Calculated properties

1. Mg2Pd3Ag2 (R-3m): r²SCAN partial DOS of Pd 4d states at E_F per eV and Pd atom 0.16, partial DOS of Ag 4d states at E_F per eV and Ag atom 0.045
2. tokyoite (Ba2MnV2O8(OH)): r2SCAN+U m_e* 6.00 mₑ